First-principles data

formula; space group; theory; remark; ΔE_mix vs. P2/m TiPt3Se8 and P2/m TiHf3Se8 [meV atom⁻¹]
TiHf2PtSe8; P2/m; rev-vdW-DF2; doubtful: the cell and its end members may not have kept one structure; 30.88